{"compound": "m-HfO2(001) on a-SiO2", "system": "Hf atom (bonded to 6 O at 2.00 to 2.18 Å; 2.5 Å from the defect's centre; 1.6 Å into the monoclinic HfO2 from the interface) at an O vacancy (charge 0; 0.2 Å into the monoclinic HfO2 from the interface) in a stack", "method": "HSE06", "remark": "one small model of the interface", "intrinsic-atomic-orbital (IAO) charge of Hf (ground state) [e]": 1.54}
{"compound": "HfSiO4/Si(001) interface", "system": "Hf atom (bonded to 6 O at 1.93 to 2.31 Å; 7.0 Å into the amorphous HfSiO4 from the interface) in a stack", "method": "HSE06", "remark": "one small model of the interface", "intrinsic-atomic-orbital (IAO) charge of Hf (ground state) [e]": 1.59}
{"compound": "amorphous HfO2 on monolayer MoS2", "system": "Hf atom (bonded to 6 O at 1.96 to 2.34 Å; 2.2 Å into the amorphous HfO2 from the interface) in a stack", "method": "HSE06 on HSE06+D3(BJ) geometries", "remark": "one small model of the interface", "intrinsic-atomic-orbital (IAO) charge of Hf (ground state) [e]": 1.56}
{"compound": "orthorhombic Hf0.5Zr0.5O2(100) on amorphous SiO2", "system": "Hf atom (bonded to 6 O at 1.93 to 2.31 Å; 2.0 Å from the defect's centre; 1.4 Å into the orthorhombic Hf0.5Zr0.5O2 from the interface) at an O vacancy (charge 0; 1.8 Å into the orthorhombic Hf0.5Zr0.5O2 from the interface) in a stack", "method": "HSE06", "remark": "one small model of the interface; the alloy is an ordered stand-in", "intrinsic-atomic-orbital (IAO) charge of Hf (ground state) [e]": 1.32}
{"compound": "amorphous HfO2 on amorphous Al2O3", "system": "Hf atom (bonded to 6 O at 1.90 to 2.28 Å; 2.0 Å from the defect's centre; 0.4 Å into the amorphous HfO2 from the interface) at an O vacancy (charge +2; 0.5 Å into the amorphous Al2O3 from the interface) in a stack", "method": "HSE06", "remark": "one small model of the interface; includes a wider rearrangement of the stack", "intrinsic-atomic-orbital (IAO) charge of Hf (ground state) [e]": 1.54}
{"compound": "all-amorphous HfO2-on-In2O3 stack", "system": "Hf atom (bonded to 6 O at 2.02 to 2.43 Å and 1 F at 2.09 Å; bonded to the added F; 0.7 Å into the amorphous HfO2 from the interface) at an O vacancy with added 2 F (charge 0; 0.8 Å into the amorphous In2O3 from the interface) in a stack", "method": "HSE06", "remark": "one small model of the interface", "intrinsic-atomic-orbital (IAO) charge of Hf (ground state) [e]": 1.65}
{"compound": "amorphous La2O3 on amorphous HfO2", "system": "Hf atom (bonded to 6 O at 1.96 to 2.42 Å; 0.4 Å into the amorphous La2O3 from the interface) in a stack", "method": "HSE06", "remark": "one small model of the interface", "intrinsic-atomic-orbital (IAO) charge of Hf (ground state) [e]": 1.47}
{"compound": "all-amorphous HfO2-on-InGaZn4O7 stack", "system": "Hf atom (bonded to 8 O at 2.05 to 2.49 Å; 5.9 Å into the amorphous HfO2 from the interface) in a stack", "method": "HSE06", "remark": "one small model of the interface", "intrinsic-atomic-orbital (IAO) charge of Hf (ground state) [e]": 1.53}
{"compound": "Hf0.5Zr0.5O2/SiO2 bilayer on (001) silicon", "system": "Hf atom (bonded to 7 O at 2.00 to 2.56 Å; 2.0 Å into the amorphous Hf0.5Zr0.5O2 from the SiO2/Hf0.5Zr0.5O2 interface nearest the channel's lower face) in a stack", "method": "HSE06", "remark": "one small model of the interface", "intrinsic-atomic-orbital (IAO) charge of Hf (ground state) [e]": 1.54}
{"compound": "all-amorphous HfO2-on-In3GaZn2O8 stack", "system": "Hf atom (bonded to 8 O at 2.01 to 2.80 Å; 2.2 Å into the amorphous HfO2 from the interface) in a stack", "method": "HSE06", "remark": "one small model of the interface", "intrinsic-atomic-orbital (IAO) charge of Hf (ground state) [e]": 1.48}
{"compound": "HfO2 on the In-terminated (001) face of InP", "system": "Hf atom (bonded to 7 O at 2.05 to 2.23 Å; 1.8 Å into the amorphous HfO2 from the interface) in a stack", "method": "HSE06", "remark": "one small model of the interface", "intrinsic-atomic-orbital (IAO) charge of Hf (ground state) [e]": 1.55}